Computed values

PBEsol on r2SCAN+rVV10 geometries predicts that a substrate-free HfO2 film with a thickness of 5 cation layers, cut parallel to the (111) plane of the polar Pca21 crystal (polar axis c, with 3 HCl taken up on each face per 45 Å² cell) (remark: not checked against measurements; includes the effect of the field from its faces' net charge) has a surface excess energy per unit area relative to the parent crystal and gaseous HCl at 0 K, averaged over both sides of 0.023 J/m^2. PBEsol on r2SCAN+rVV10 geometries predicts that a substrate-free ZrO2 film with a thickness of 8 cation layers, cut parallel to the (011) plane of the polar Pca21 crystal (polar axis c, with 1 × (O replaced by NH) on each face per 38 Å² cell) (remark: not checked against measurements; includes the effect of the field from its faces' net charge; it may have no barrier to the lower form; only metastable) has a surface excess energy per unit area, averaged over the top and bottom surfaces and referenced to the crystal and free NH3 and H2O at 0 K of 1.997 J/m^2 and an energy measured from bulk monoclinic (P21/c) and reservoirs of free NH3 and H2O at 0 K of 641.7 meV per cation.